| Compound | Symmetry | Theory | Result |
|---|---|---|---|
| Fe6RhGe | P4/mmm | r2SCAN, for the best-conducting or the mean polarisation | lowest plasmon resonance energy (max-conductivity or avg. polarization) 15.71 eV |
| Nd5Mg2 | C2/c | DFT-r2SCAN | K_0 34 GPa |